Task: estimate the r²SCAN+rVV10 result for vacancy-compensated Ca-doped Pca2₁ HfO$_{2}$, Ca on 6.25% of cation sites and vacancies on 3.12% of O sites (coherently strained (111) film, -2% biaxial, disorder represented by one Hf$_{30}$Ca$_{2}$O$_{62}$ quasirandom cell, single ferroelectric domain, 1-axis long, 3-axis parallel to the fluorite-referenced polarization) (remark: not checked against measurements).
Answer: elastic tensor component C$_{44}$ 93 GPa, elastic tensor component C$_{55}$ 88 GPa and elastic tensor component C$_{66}$ 123 GPa

Task: estimate the r²SCAN with semicore states result for an O atom (bonded to 1 In and 3 Zn at 1.98 to 2.20 Å) in amorphous oxide of In and Zn in the atomic ratio 1:3 (melt-quench model no. 2, without defects) (remark: such values missed their lab check; a learned potential made the glass).
Answer: C_Q (e²qQ/h) of ¹⁷O -4.39 MHz